DFT results

crystal & space group & method & formation enthalpy [eV atom⁻¹] \\
\hline
NiCa$_2$Ge$_3$ & No. 25 & r²SCAN & -0.59 \\
CaCuScTeS2 & Cmcm & r²SCAN & -1.58 \\
Zr2TaMn & P4mm & r²SCAN & 0.08 \\
AlSCl & No. 29 & r2SCAN+rVV10 & -1.51 \\
TlZn3GaO6 & R3m & r²SCAN & -1.53 \\
Al$_2$NiY & No. 62 & r²SCAN & -0.65 \\
ScYP$_2$ & No. 166 & r²SCAN & -1.76 \\
clinopyroxene MgCaGe$_2$O$_6$ & - & r²SCAN & -2.40 \\
Zn3Al7 & C2/m & r²SCAN & 0.04 \\
BaRu2Xe5F22 & Fmmm & r²SCAN & -1.55 \\
W$_{14}$NbTa & No. 65 & r²SCAN & -0.04 \\
DyCdInCl6 & P-31c & r2SCAN+rVV10 & -1.88 \\
InPt$_4$La & No. 216 & r²SCAN & -0.90 \\
Sn$_3$IrRh$_2$Mg$_3$ & No. 189 & r²SCAN & -0.41 \\
InK$_3$Rb$_2$Br$_6$ & No. 12 & r2SCAN+rVV10 & -1.76 \\
BiCa$_3$Li$_2$O$_6$ & No. 12 & r²SCAN & -2.35 \\
SrLaFeTiO6 & F-43m & r2SCAN+U & -3.11 \\
C$_{20}$H$_{28}$N$_6$O$_6$ & No. 2 & r2SCAN+rVV10 & -0.30 \\
C$_{14}$H$_{20}$Br$_2$O$_2$ & No. 14 & r2SCAN+rVV10 & -0.18 \\
Be$_6$SrON$_4$ & No. 15 & r²SCAN & -1.52 \\
Tl$_2$NaCs$_3$F$_9$ & No. 164 & r²SCAN & -2.55 \\
Sn$_2$TaTi$_3$ & No. 164 & r²SCAN & -0.32 \\
Ta$_2$SrTl$_2$O$_7$ & No. 139 & r²SCAN & -2.66 \\
C$_6$H$_7$ClIN & No. 29 & r2SCAN+rVV10 & -0.14 \\
SnInFr & No. 129 & r²SCAN & -0.28 \\
SnGa$_2$Ti$_3$ & No. 65 & r²SCAN & -0.42 \\
Sn$_3$PdRh$_5$ & No. 193 & r²SCAN & -0.37 \\
KPb2PuBr8 & P2/m & r2SCAN+U & -1.51 \\
CuPt$_2$Ba$_2$ & No. 71 & r²SCAN & -0.65 \\
YPd4 & I4/m & r²SCAN & -0.65 \\
antimony oxysulfide & No. 36 & r2SCAN+rVV10 & -0.60 \\
Cs3Ga2S4 & C2/c & r2SCAN+rVV10 & -1.12 \\